Simulation summary

formula & space group & case & functional & isotropic ¹³C hyperfine coupling constant [MHz] & dipolar ¹³C hyperfine coupling constant T (A∥ = a_iso + 2T) [MHz] & net spin within the atom's Voronoi cell [electrons] \\
\hline
C (carbon) & #227 & substitutional Mo dopant, charge -1, spin 1/2, about D2d symmetry, nucleus: C with 4 C at 1.50 to 1.56 Å, 2.57 Å from the atom with the most spin, mean of 4 alike & PBEsol on HSE06 geometries & 53.3 & 2.23 & 0.022 \\